DFT results

r2SCAN+rVV10 gives C4H12N4O7Zn (P-1, no. 2) an electrons per atom (filled shells, Zn 3d) of 10, a band centre from the valence band top (filled shells, Zn 3d) of -4.38 eV, an electrons per atom (filled shells, C 2p) of 2.8, a band centre from the valence band top (filled shells, C 2p) of -4.81 eV, an electrons per atom (filled shells, O 2p) of 4.5 and a band centre from the valence band top (filled shells, O 2p) of -3.31 eV. r2SCAN meta-GGA predicts that B2 Na2 O10 Te1 Tm2 (P2_1/c, no. 14) has an electrons per atom (filled shells, Te 5p) of 1.3, a band centre from the valence band top (filled shells, Te 5p) of -5.46 eV, an electrons per atom (filled shells, O 2p) of 5.0 and a band centre from the valence band top (filled shells, O 2p) of -2.30 eV.